V3Mo4 [R-3], Cr substituting for Mo (next to 2 Mo and 6 V), 1 in 16; HSE06 hybrid DFT; electronic density of states near the Fermi level (within about 0.4 eV) 0.587 states/eV per atom
Cu₃Zn [No. 12], neutral copper-site vacancy (site 1 of 3), 32 atoms per supercell; HSE06 hybrid DFT; electronic density of states near the Fermi level (within about 0.4 eV) 0.204 states/eV per atom
Sc₂Se [No. 164], iodine substituting for selenium, 1 of 9 replaced; DFT (PBEsol); electronic density of states near the Fermi level (within about 0.4 eV) 1.121 states/eV per atom
Ti2ZnN [P63/mmc]; DFT (PBEsol); electronic density of states near the Fermi level (within about 0.4 eV) 0.540 states/eV per atom
Mg3Ga [Pmmn], Sn substituting for Ga, 1 in 8; DFT-LDA; electronic density of states near the Fermi level (within about 0.4 eV) 0.397 states/eV per atom
Y₈PtSe₃S₄ [No. 166]; MVS; electronic density of states near the Fermi level (within about 0.4 eV) 0.437 states/eV per atom
Pt₃In₂ [No. 194]; HSEsol; electronic density of states near the Fermi level (within about 0.4 eV) 0.165 states/eV per atom
Ta2MoSi2C5 [P3m1], B substituting for Si (site 1 of 2), 1 in 8; r2SCAN+SOC; electronic density of states near the Fermi level (within about 0.4 eV) 0.405 states/eV per atom
NbMo₃Se₆Te₂ [No. 156]; r2SCAN+rVV10; electronic density of states near the Fermi level (within about 0.4 eV) 0.250 states/eV per atom
MgGdIn [No. 189], neutral indium-site vacancy (next to 3 Gd and 6 Mg), 27 atoms per supercell; r2SCAN meta-GGA (remark: doubtful: the average over energy may be far from the value at the Fermi level itself, and can even change the other way); electronic density of states near the Fermi level (within about 0.4 eV) 0.439 states/eV per atom; spin polarization near E_F 8.53 %
Ta₄Nb₂C₃ [No. 157], neutral niobium-site vacancy, 27 atoms per supercell; r2SCAN meta-GGA; electronic density of states near the Fermi level (within about 0.4 eV) 0.391 states/eV per atom
Ti₃Bi [No. 140]; HSE06 hybrid DFT; electronic density of states near the Fermi level (within about 0.4 eV) 0.710 states/eV per atom
Mg₂Rh₂Zn [No. 127], neutral zinc-site vacancy, 40 atoms per supercell; r2SCAN meta-GGA; electronic density of states near the Fermi level (within about 0.4 eV) 0.569 states/eV per atom
Sc2Ge2Te5 [R3m], neutral Ge vacancy (site 2 of 2), 36-atom cell; r2SCAN+SOC; electronic density of states near the Fermi level (within about 0.4 eV) 0.228 states/eV per atom
Y₂TaNbSi₂ [No. 115], neutral hydrogen in an interstitial position, 24 atoms per supercell; vdW-DF3-opt2; electronic density of states near the Fermi level (within about 0.4 eV) 0.681 states/eV per atom
SrRh₂SiGe [No. 67]; HSE12s; electronic density of states near the Fermi level (within about 0.4 eV) 0.376 states/eV per atom